Simulation summary

At the PBEsol level, tetragonal Ru$_{4}$NbTa$_{3}$ in No. 123 shows a bulk modulus of 260 GPa. According to SevenNet-l3i5 (machine-learned potential), rhombohedral Au$_{6}$PdBa$_{2}$Si in No. 166 (remark: without LO-TO splitting) has a top optical phonon of 322 cm-1.